Simulation summary

Q: What does DFT-LDA give for orthorhombic perovskite YLaO<sub>3</sub> (remark: this method missed its lab check)?
A: The calculated band-gap energy is 4.3 eV.